Computed values

Crystal; System; Functional; Remark; Thermochemical threshold Eth(0 K) [eV]
gas-phase dissociative ionization e⁻ + Co(NMe2) → Co + NMe2⁺ (rearranged) + 2 e⁻; -; ωB97M-V//ωB97X-D3(BJ); "not checked against measurements; a ground state's spin is unsure; spin-contaminated"; 8.18
gas-phase dissociative ionization e⁻ + MnMe(CO)3 → Mn(CO)3⁺ + CH3 + 2 e⁻; -; CCSD(T)//ωB97X-D3(BJ); "not checked against measurements; some of this molecule's thresholds have a large triples correction; a ground state's spin is unsure"; 9.08
the gas-phase ion-pair formation e⁻ + Ga(MeCp)Me → GaMe⁺ + MeCp⁻ + e⁻; -; CCSD(T)//ωB97X-D3(BJ); not checked against measurements; 7.43
gas-phase dissociative ionization e⁻ + AsH(OiPr)2 → As(OiPr)2 + H⁺ + 2 e⁻; -; PBE0-D3(BJ)//ωB97X-D3(BJ); not checked against measurements; 16.43
reaction Ru(CO)₃(PH₃)(g) + e⁻ → Ru(CO)₃⁺(g) + PH₃(g) + 2e⁻; -; CCSD(T)//ωB97X-D3(BJ); "not checked against measurements; a large triples correction"; 9.13
gas-phase ion-pair formation e⁻ + TiCl(NMe2)2 → TiCl(NMe2)⁻ + NMe2⁺ (rearranged) + e⁻; -; r2SCAN-D4//ωB97X-D3(BJ); "not checked against measurements; a ground state's spin is unsure"; 8.89
gas-phase dissociative ionization e⁻ + InCpCl2 → InCl2⁺ + Cp + 2 e⁻; -; CCSD(T)//ωB97X-D3(BJ); not checked against measurements; 10.40
gas-phase dissociative ionization e⁻ + MgCp(SiMe3) → Mg(SiMe3) + Cp⁺ + 2 e⁻; -; ωB97M-V//ωB97X-D3(BJ); not checked against measurements; 11.99
gas-phase dissociative ionization e⁻ + RhCp(vtms) → Rh(vtms)⁺ (rearranged) + Cp + 2 e⁻; vtms: vinyltrimethylsilane; r2SCAN-D4//ωB97X-D3(BJ); not checked against measurements; 9.64
gas-phase dissociative ionization e⁻ + Si(GeH3)(NMe2)3 → Si(GeH3)(NMe2)2⁺ + NMe2 + 2 e⁻; -; B2GP-PLYP-D3(BJ)//ωB97X-D3(BJ); not checked against measurements; 9.21
process TeCl(NiPr₂)(g) + e⁻ → Te(NiPr₂)(g) + Cl⁺(g) + 2e⁻; -; B2GP-PLYP-D3(BJ)//ωB97X-D3(BJ); not checked against measurements; 15.55
gas-phase dissociative electron attachment e⁻ + Cr(CO)4(PMe3) → Cr(CO)3(PMe3)⁻ + CO; -; PBE0-D3(BJ)//ωB97X-D3(BJ); "not checked against measurements; a ground state's spin is unsure"; 0.87
gas-phase dissociative electron attachment e⁻ + BMe2(NC4H8) → BMe2 + NC4H8⁻; ligand: pyrrolidino; PBE0-D3(BJ)//ωB97X-D3(BJ); not checked against measurements; 4.69
gas-phase ion-pair formation e⁻ + Zr(OMe)3(OSiMe3) → Zr(OMe)2(OSiMe3)⁺ (rearranged) + OCH3⁻ + e⁻; -; r2SCAN-D4//ωB97X-D3(BJ); not checked against measurements; 8.90
gas-phase ion-pair formation e⁻ + Y(NH2)(OEt)2 → Y(OEt)2⁺ + NH2⁻ + e⁻; -; B2GP-PLYP-D3(BJ)//ωB97X-D3(BJ); not checked against measurements; 8.71